With PET-MAD, harmonic, on a structure that the potential relaxed and DFT didn't, we obtain for K2Cu2ThS4 in C2/m (element: K) an rms displacement of K along one axis at 298 K from a machine-learned potential of 0.141 Å.